First-principles data

Task: estimate the r2SCAN+rVV10 result for Al/Ta co-doped tetragonal ZrO2 (P42/nmc) with 6.25% Al and 6.25% Ta on the cation sites (stress-free, one quasi-random Zr28Al2Ta2O64 cell) (remark: this method missed its lab check).
Answer: relative energy with respect to the ferroelectric Pca2_1 phase -0.9 meV per formula unit

Task: estimate the r2SCAN result for titanium-doped ZrO2, monoclinic P21/c polymorph, 6.25% cation-site doping (stress-free, one quasi-random Zr30Ti2O64 cell) (remark: not checked against measurements).
Answer: relative energy with respect to the ferroelectric Pca2_1 phase -52.2 meV per formula unit

Q: What does PBEsol give for 12.5 cat.% Y + 6.25 cat.% Ce co-doped tetragonal HfO2 (P42/nmc) with compensating O vacancies on 3.12% of O sites (stress-free, one quasi-random Hf26Y4Ce2O62 cell) (remark: the same calculation in r2SCAN+rVV10 missed its lab check; the polar phase is strongly distorted; the tetragonal cell is distorted, and is tetragonal only on average)?
A: The relative energy with respect to the ferroelectric Pca2_1 phase is 0.4 meV per formula unit.

Q: What does HSE06 on r2SCAN+rVV10 geometries give for orthorhombic Pbcn (non-polar) HfO2 doped with V at a 12.5% cation-site fraction, charge balanced by cation vacancies at a 3.12% cation-site fraction (stress-free, one quasi-random Hf27V4O64 cell) (remark: not checked against measurements)?
A: The relative energy with respect to the ferroelectric Pca2_1 phase is -36.4 meV per formula unit.

Q: What does r2SCAN+rVV10 give for non-polar orthorhombic (Pbcn) HfO2 with Ga on 18.8% of the cation sites and compensating vacancies on 4.69% of the O sites (stress-free, one quasi-random Hf26Ga6O61 cell) (remark: not checked against measurements)?
A: The relative energy with respect to the ferroelectric Pca2_1 phase is 26.9 meV per formula unit.

Q: What does LDA give for antipolar orthorhombic (Pbca) HfO2 with In on 3.12% of the cation sites and Nb on 3.12% of the cation sites (stress-free, one quasi-random Hf30InNbO64 cell) (remark: not checked against measurements)?
A: The relative energy with respect to the ferroelectric Pca2_1 phase is -18.8 meV per formula unit.

Task: estimate the LDA result for antipolar orthorhombic (Pbca) HfO2 with W on 12.5% of the cation sites and compensating vacancies on 6.25% of the cation sites (stress-free, one quasi-random Hf26W4O64 cell) (remark: not checked against measurements).
Answer: relative energy with respect to the ferroelectric Pca2_1 phase -12.3 meV per formula unit

Q: What does PBEsol give for non-polar orthorhombic (Pbcn) HfO2 with In on 12.5% of the cation sites and compensating vacancies on 3.12% of the O sites (stress-free, one quasi-random Hf28In4O62 cell) (remark: not checked against measurements)?
A: The relative energy with respect to the ferroelectric Pca2_1 phase is 69.7 meV per formula unit.

Q: What does HSE06 on r2SCAN+rVV10 geometries give for 12.5 cat.% La + 6.25 cat.% Ge co-doped tetragonal HfO2 (P42/nmc) with compensating O vacancies on 3.12% of O sites (stress-free, one quasi-random Hf26La4Ge2O62 cell) (remark: the same calculation in r2SCAN+rVV10 missed its lab check; the polar phase is strongly distorted; the tetragonal cell is distorted, and is tetragonal only on average)?
A: The relative energy with respect to the ferroelectric Pca2_1 phase is -44.2 meV per formula unit.

Q: What does r2SCAN+rVV10 give for antipolar orthorhombic (Pbca) ZrO2 with Y on 12.5% of the cation sites and compensating vacancies on 3.12% of the O sites, with the dopants filling adjacent cation planes in turn, normal to the polar phase's b axis (stress-free, Zr28Y4O62 cell) (remark: not checked against measurements; the polar phase is strongly distorted)?
A: The relative energy with respect to the ferroelectric Pca2_1 phase is -1.9 meV per formula unit.

Q: What does r2SCAN give for P42/nmc-phase HfO2 with 12.5% Ce on the cation sublattice, dopants filling neighbouring cation planes one by one, the planes normal to the b axis of the polar phase (stress-free, Hf28Ce4O64 cell) (remark: the same calculation in r2SCAN+rVV10 missed its lab check; the tetragonal cell has distorted in this method)?
A: The relative energy with respect to the ferroelectric Pca2_1 phase is 51.7 meV per formula unit.

Q: What does r2SCAN+rVV10 give for antipolar orthorhombic (Pbca) Hf0.5Zr0.5O2 with Sm on 18.8% of the cation sites and compensating vacancies on 4.69% of the O sites (stress-free, one quasi-random Hf13Zr13Sm6O61 cell) (remark: not checked against measurements; the polar phase is strongly distorted; a more distorted form of the stress-free polar phase is lower; the antipolar phase is strongly distorted)?
A: The relative energy with respect to the ferroelectric Pca2_1 phase is -21.7 meV per formula unit.